## H3O⁺-assisted aqueous hydrolysis of the Ti-O bond in the Ti silicate cluster TiF3-OSi(OH)3, hydrolysis reaction, 3 additional explicit waters, etchant concentration 1 mol/L
ωB97M-V/C-PCM//B3LYP-D4 results
remark: this method missed its lab check; the change with temperature is unreliable; the metal has fewer neighbors than in many solids, so may react far more easily than its film; the metal may hold too few waters; ωB97M-V's barriers on metals are below measured ones; forms with a further bridge, which can be much lower, were left out
per-bond log10 TST rate (rate in s⁻¹) for 1 M etchant at T = 80 °C: 4.8
per-bond log10 TST rate (rate in s⁻¹) for 1 M etchant at T = 160 °C: 4.8

## the aqueous cleavage of the Si-O bond of Si(OH)3-OPO(OH)2 (a cluster model of phosphosilicate glass) by HO2⁻ (keeping its O-O bond), 3 further explicit waters, etchant at 1 mol/L, associative path
PBE0-D3(BJ)/SMD//B3LYP-D4 results
remark: this method missed its lab check; the change with temperature is unreliable
per-bond log10 TST rate (rate in s⁻¹) for 1 M etchant at T = 80 °C: 2.9

## aqueous H2O2–H3O⁺ oxidation of the Si–Si bond of SiH2(SiH3)–SiH3 as a molecular model of silicon, +3 explicit H2O, [preassociated etchant] = 1 M, one-step oxidation
ωB97M-V/SMD//B3LYP-D4 results
remark: this method missed its lab check
common logarithm of the transition-state theory (TST) rate per bond per second with 1 molar pre-associated etchant at 25 °C: -9.8

## neutral aqueous hydrolysis of Ga(OH)2(H2O)–AsH2 (a cluster mimicking GaAs) at the Ga–As bond, cluster-continuum, 1 added explicit waters, pure H2O, hydrolysis path
PBE0-D3(BJ)/SMD//B3LYP-D4 results
remark: this method missed its lab check; the metal has fewer neighbors than in many solids, so may react far more easily than its film; the metal may hold too few waters; ωB97M-V's barriers on metals are below measured ones
log10(k_Eyring/s⁻¹) per bond at 25 °C in pure water: 1.1

## Si-Ge bond oxidation in an aqueous medium with HO2⁻ as the oxidant (SiGe represented by a Si(OH)3-Ge(SiH3)3 cluster), 3 extra explicit H2O, [etchant] = 1 M, multistep oxidation pathway
r2SCAN-D4/SMD//B3LYP-D4 results
remark: this method missed its lab check; the change with temperature is unreliable; another path, with a much lower barrier, may be taken instead; ωB97M-V's barriers for Ge and SiGe are far above those from measured etch rates
per-bond log10 TST rate (rate in s⁻¹) for 1 M etchant at T = 80 °C: 8.3

## Ge–Si bond-breaking reaction in the etching of SiGe by aqueous OH⁻ with N(CH3)4⁺, modeled by the GeH(OH)2-SiH3 cluster, microsolvated by 3 additional H2O, c(preassociated etchant) = 1 mol/L, associative path
PBE0-D3(BJ)/SMD//B3LYP-D4 results
remark: this method missed its lab check; the change with temperature is unreliable; ωB97M-V's barriers for Ge and SiGe are far above those from measured etch rates
common logarithm of the transition-state theory (TST) rate per bond per second with 1 molar pre-associated etchant at 80 °C: 0.6

## aqueous cleavage of the Si-N bond of SiCl(OH)2-NHSiH3 (a cluster model of nitride with leftover Cl) by HO2⁻ (keeping its O-O bond), explicit solvation by 3 further H2O, 1 mol dm⁻³ etchant, by an associative mechanism
DLPNO-CCSD(T)/CBS//B3LYP-D4 plus ωB97M-V/SMD solvation results
remark: this method missed its lab check; the change with temperature is unreliable; ωB97M-V's Si-N barriers are far below those from measured etch rates
per-bond log10 TST rate (rate in s⁻¹) for 1 M etchant at T = 80 °C: 2.9

## the aqueous cleavage of the Si-B bond of SiF3-BH3⁻ (a cluster model of boron-doped silicon) by HF2⁻, 3 further explicit waters, etchant at 1 mol/L, associative path
r2SCAN-D4/SMD//B3LYP-D4 results
remark: this method missed its lab check; the change with temperature is unreliable; continuum solvation is poor at so high a charge
per-bond log10 TST rate (rate in s⁻¹) for 1 M etchant at T = 80 °C: -1.7

## aqueous cleavage of the Si-O bond of Si(OH)2-O in the ring Si(OH)2O(SiH2O)2 (a cluster model of strained SiO2) by OH⁻ with N(CH3)4⁺, microsolvated by 3 additional H2O, c(preassociated etchant) = 1 mol/L, associative path
ωB97M-V/C-PCM//B3LYP-D4 results
remark: this method missed its lab check; the change with temperature is unreliable
common logarithm of the transition-state theory (TST) rate per bond per second with 1 molar pre-associated etchant at 80 °C: 4.1

## Ge-Si bond oxidation in an aqueous medium with HO2⁻ as the oxidant (SiGe represented by a Ge(OH)2F-SiH3 cluster), 3 extra explicit H2O, [etchant] = 1 M, multistep oxidation pathway
LC-ωPBE-D3(BJ)/SMD//B3LYP-D4 results
remark: this method missed its lab check; the change with temperature is unreliable; another path, with a much lower barrier, may be taken instead; ωB97M-V's barriers for Ge and SiGe are far above those from measured etch rates
per-bond log10 TST rate (rate in s⁻¹) for 1 M etchant at T = 80 °C: 5.3

## aqueous oxidation of the SiH2-Si back bond at an edge site of an H-capped Si10 cluster modelling silicon (100), by peracetic acid with HF, multi-step oxidation pathway, 3 extra explicit waters, 1 mol L⁻¹ pre-associated etchant
ωB97M-V/C-PCM//B3LYP-D4 results
remark: this method missed its lab check; the change with temperature is unreliable
common logarithm of the transition-state theory (TST) rate per bond per second with 1 molar pre-associated etchant at 80 °C: -8.4

## Si-Si bond oxidation by H2O2 in water (silicon cluster model SiH(SiH3)2-SiH3), concerted (one-step) oxidation with 1 M etchant and no further explicit water molecules
LC-ωPBE-D3(BJ)/SMD//B3LYP-D4 results
remark: this method missed its lab check; the change with temperature is unreliable
per-bond log10 TST rate (rate in s⁻¹) for 1 M etchant at T = 80 °C: -14.4

## the aqueous cleavage of the Zr-O bond of ZrF3-OSi(OH)3 (a cluster model of a silicate of Zr) by HF, 3 further explicit waters, etchant at 1 mol/L, a path on which the metal first binds the new group
LC-ωPBE-D3(BJ)/SMD//B3LYP-D4 results
remark: this method missed its lab check; the change with temperature is unreliable; the metal has fewer neighbors than in many solids, so may react far more easily than its film; the metal may hold too few waters; ωB97M-V's barriers on metals are below measured ones; forms with a further bridge, which can be much lower, were left out
per-bond log10 TST rate (rate in s⁻¹) for 1 M etchant at T = 80 °C: 7.9

## Si-Ge bond oxidation by H2O2 + F⁻ (aqueous, SiGe cluster model SiH2(OH)-GeH3), multi-step oxidation pathway, 3 extra explicit waters, 1 mol L⁻¹ pre-associated etchant
PBE0-D3(BJ)/SMD//B3LYP-D4 results
remark: this method missed its lab check; the change with temperature is unreliable; ωB97M-V's barriers for Ge and SiGe are far above those from measured etch rates
common logarithm of the transition-state theory (TST) rate per bond per second with 1 molar pre-associated etchant at 80 °C: 3.8

## reaction of the NH2O⁻ anion with GeH(OH)2–SiH3 (model compound for SiGe) that cleaves the Ge–Si linkage in water, explicit solvation by 3 further H2O, 1 mol dm⁻³ etchant, by an associative mechanism
r2SCAN-D4/SMD//B3LYP-D4 results
remark: this method missed its lab check; the change with temperature is unreliable; ωB97M-V's barriers for Ge and SiGe are far above those from measured etch rates
per-bond log10 TST rate (rate in s⁻¹) for 1 M etchant at T = 80 °C: -1.2

## F⁻-induced Ge–O bond scission in the SiGe model cluster Ge(SiH3)3-OH in water, explicit solvation by 3 further H2O, 1 mol dm⁻³ etchant, by an associative mechanism
r2SCAN-D4/SMD//B3LYP-D4 results
remark: this method missed its lab check; the change with temperature is unreliable; rough, as its top isn't a saddle
per-bond log10 TST rate (rate in s⁻¹) for 1 M etchant at T = 80 °C: 0.2

## aqueous cleavage of the Si-C bond of Si(OH)2-CH2 in the ring Si(OH)2CH2(SiH2CH2) (a cluster model of SiC or SiCO) by acid hydrolysis with H3O⁺, with 3 extra water molecules treated explicitly, 1 mol L⁻¹ etchant, direct pathway involving no adduct
DLPNO-CCSD(T)/CBS//B3LYP-D4 plus ωB97M-V/SMD solvation results
remark: this method missed its lab check; the change with temperature is unreliable; probably too high, as the hydronium must stay beside the bond
per-bond log10 TST rate (rate in s⁻¹) for 1 M etchant at T = 80 °C: -6.8
per-bond log10 TST rate (rate in s⁻¹) for 1 M etchant at T = 160 °C: -5.0

## aqueous reaction Si(OH)3-NHSiH3 + HF2⁻ (Si–N scission, SiN_x cluster model), explicit solvation by 2 further H2O, 1 mol dm⁻³ etchant, by an associative mechanism
PBE0-D3(BJ)/SMD//B3LYP-D4 results
remark: this method missed its lab check; the change with temperature is unreliable; ωB97M-V's Si-N barriers are far below those from measured etch rates
per-bond log10 TST rate (rate in s⁻¹) for 1 M etchant at T = 80 °C: 3.9

## the aqueous cleavage of the Si-Si bond of Si(SiH3)(OH)2-SiH3 (a cluster model of silicon) by water, 2 further explicit waters, in pure water, direct path with no adduct
ωB97M-V/C-PCM//B3LYP-D4 results
remark: this method missed its lab check; the change with temperature is unreliable; a lower path may exist
log10(k_Eyring/s⁻¹) per bond at 80 °C in pure water: -3.6
log10(k_Eyring/s⁻¹) per bond at 160 °C in pure water: -2.0

## reaction of the OH⁻ anion with Zr(OH)3–OZr(OH)3 (model compound for ZrO2) that cleaves the Zr–O linkage in water, hydrolysis reaction, 6 additional explicit waters, etchant concentration 1 mol/L
r2SCAN-D4/SMD//B3LYP-D4 results
remark: this method missed its lab check; the change with temperature is unreliable; the metal has fewer neighbors than in many solids, so may react far more easily than its film; the metal may hold too few waters; ωB97M-V's barriers on metals are below measured ones; forms with a further bridge, which can be much lower, were left out
per-bond log10 TST rate (rate in s⁻¹) for 1 M etchant at T = 80 °C: 6.8

## Si–N bond-breaking reaction between HF and Si(OH)2-NH in the Si3N4 model ring Si(OH)2NH(SiH2NH) under aqueous conditions, with 3 extra water molecules treated explicitly, 1 mol L⁻¹ etchant, direct pathway involving no adduct
PBE0-D3(BJ)/SMD//B3LYP-D4 results
remark: this method missed its lab check; the change with temperature is unreliable; ωB97M-V's Si-N barriers are far below those from measured etch rates
per-bond log10 TST rate (rate in s⁻¹) for 1 M etchant at T = 80 °C: 7.3

## F⁻-induced Si–N bond scission in the SiCN model cluster SiF3-NHSi(CH3)3 in water, explicit solvation by 3 further H2O, 1 mol dm⁻³ etchant, by an associative mechanism
LC-ωPBE-D3(BJ)/SMD//B3LYP-D4 results
remark: this method missed its lab check; the change with temperature is unreliable; ωB97M-V's Si-N barriers are far below those from measured etch rates
per-bond log10 TST rate (rate in s⁻¹) for 1 M etchant at T = 80 °C: 6.2

## H3PO4-assisted hydrolysis of the Ge–Si bond in the SiGe cluster model GeH3-SiH3 in aqueous solution, with 3 extra water molecules treated explicitly, 1 mol L⁻¹ etchant, direct pathway involving no adduct
ωB97M-V/C-PCM//B3LYP-D4 results
remark: this method missed its lab check; the change with temperature is unreliable; ωB97M-V's barriers for Ge and SiGe are far above those from measured etch rates
per-bond log10 TST rate (rate in s⁻¹) for 1 M etchant at T = 80 °C: -18.6
per-bond log10 TST rate (rate in s⁻¹) for 1 M etchant at T = 160 °C: -14.3

## the aqueous oxidation of the Si-H bond of SiF3-H by H2O2 with HF, 3 further explicit waters, etchant at 1 mol/L, its parts already together, multistep oxidation
DLPNO-CCSD(T)/CBS//B3LYP-D4 plus ωB97M-V/SMD solvation results
remark: this method missed its lab check; the change with temperature is unreliable
common logarithm of the transition-state theory (TST) rate per bond per second with 1 molar pre-associated etchant at 80 °C: -0.5

## aqueous-phase reaction of NH2O⁻ with GeH(GeH3)(OH)-GeH3 (Ge cluster model) that breaks the Ge-Ge bond, explicit solvation by 3 further H2O, 1 mol dm⁻³ etchant, by an associative mechanism
r2SCAN-D4/SMD//B3LYP-D4 results
remark: this method missed its lab check; the change with temperature is unreliable; ωB97M-V's barriers for Ge and SiGe are far above those from measured etch rates
per-bond log10 TST rate (rate in s⁻¹) for 1 M etchant at T = 80 °C: 1.3

## cleavage of the Ti–O bond by NH3 in water for the Ti(OH)3-OTi(OH)3 cluster model of TiO2, pathway with the entering group first bound to the metal, at 1 M etchant with 3 more explicit waters
LC-ωPBE-D3(BJ)/SMD//B3LYP-D4 results
remark: this method missed its lab check; the change with temperature is unreliable; B3LYP-D4 and ωB97M-V disagree, so the saddle may be misplaced; the metal has fewer neighbors than in many solids, so may react far more easily than its film; the metal may hold too few waters; ωB97M-V's barriers on metals are below measured ones; forms with a further bridge, which can be much lower, were left out
per-bond log10 TST rate (rate in s⁻¹) for 1 M etchant at T = 80 °C: 5.6

## Ge–Ge oxidation in GeH2(GeH3)–GeH3 (Ge cluster model) by HO2⁻(aq), extra explicit H2O: 6, etchant: 1 mol/L, mechanism: one-step oxidation
ωB97M-V/C-PCM//B3LYP-D4 results
remark: this method missed its lab check; the change with temperature is unreliable; probably too high, as this functional overestimates saddles with a long O-O bond; ωB97M-V's barriers for Ge and SiGe are far above those from measured etch rates
per-bond log10 TST rate (rate in s⁻¹) for 1 M etchant at T = 80 °C: -6.6

## reaction of H3O⁺(aq) with the SiO2 model cluster Si(OH)3-OSiH3 that hydrolyzes the Si–O bond, explicit solvation by 6 further H2O, 1 mol dm⁻³ etchant, by an associative mechanism
r2SCAN-D4/SMD//B3LYP-D4 results
remark: this method missed its lab check; the change with temperature is unreliable; probably too high, as the hydronium must stay beside the bond
per-bond log10 TST rate (rate in s⁻¹) for 1 M etchant at T = 80 °C: 1.6
per-bond log10 TST rate (rate in s⁻¹) for 1 M etchant at T = 160 °C: 1.8

## the aqueous cleavage of the Sc-N bond of ScF2(H2O)-NHSc(OH)2(H2O) (a cluster model of ScN) by OH⁻, 3 further explicit waters, etchant at 1 mol/L, hydrolysis
LC-ωPBE-D3(BJ)/SMD//B3LYP-D4 results
remark: this method missed its lab check; the change with temperature is unreliable; the metal has fewer neighbors than in many solids, so may react far more easily than its film; the metal may hold too few waters; ωB97M-V's barriers on metals are below measured ones; forms with a further bridge, which can be much lower, were left out
per-bond log10 TST rate (rate in s⁻¹) for 1 M etchant at T = 80 °C: 6.0

## hafnium–oxygen bond rupture by the combined action of HF and H3O⁺ in water for the HfF3–OSi(OH)3 cluster representing hafnium silicate, 3 additional explicit water molecules, 1 M preassociated etchant, incoming ligand binds to the metal first
LC-ωPBE-D3(BJ)/SMD//B3LYP-D4 results
remark: this method missed its lab check; the change with temperature is unreliable; B3LYP-D4 and ωB97M-V disagree, so the saddle may be misplaced; the metal has fewer neighbors than in many solids, so may react far more easily than its film; the metal may hold too few waters; ωB97M-V's barriers on metals are below measured ones; forms with a further bridge, which can be much lower, were left out
common logarithm of the transition-state theory (TST) rate per bond per second with 1 molar pre-associated etchant at 80 °C: 7.5

## wet-etch reaction in which aqueous F⁻ breaks the Si-Si bond of silicon modeled as a Si(SiH3)F2-SiH3 cluster, no further explicit waters, etchant at 1 mol/L, associative path
r2SCAN-D4/SMD//B3LYP-D4 results
remark: this method missed its lab check; the change with temperature is unreliable; rough, as its top isn't a saddle; with so few waters the barrier may be far off
per-bond log10 TST rate (rate in s⁻¹) for 1 M etchant at T = 80 °C: 2.4

## aqueous etch step in which water, assisted by NH3, cleaves the Si-Si bond of the Si cluster model SiH2F-SiH3, explicit solvation by 3 further H2O, 1 mol dm⁻³ etchant, by an associative mechanism
r2SCAN-D4/SMD//B3LYP-D4 results
remark: this method missed its lab check; the change with temperature is unreliable
per-bond log10 TST rate (rate in s⁻¹) for 1 M etchant at T = 80 °C: 6.0